1. AlN(0001) with 0.75 F per top-layer Al atom, surface Al atom (bonded to F and 3 N; 1.8 Å below the adsorbate-free surface's top heavy atom) beside reacted ZnEt2 (split into C2H5Zn (on F) and C2H5 (on Al)), surface coverage 1.00 nm⁻²: PBEsol ΔSCF on r2SCAN+rVV10 geometries (remark: its lab check passed, but had no case like this; the slab has an unscreened polarization field; the slab's own field lowers the top's lines by roughly 0.55 eV against the substrate's; other products may be lower) Al 2p3/2 core-level shift with respect to the substrate line -0.05 eV
2. α-Al2O3(0001) chlorinated to 5.1 terminal Cl and 5.1 bridging OH per nm², surface Al atom (bonded to 3 O and Cl, and to N of the adsorbate; 1.9 Å below the adsorbate-free surface's top heavy atom) beside the adsorbed product of the step O-H* + SiH2(NEt2)2 → O-SiH2(NEt2)* + HNEt2, surface coverage 0.73 nm⁻²: HSE06 ΔSCF on r2SCAN+rVV10 geometries (remark: its lab check passed, but had no case like this; the product may have lower forms) Al 2p3/2 core-level shift with respect to the substrate line -0.27 eV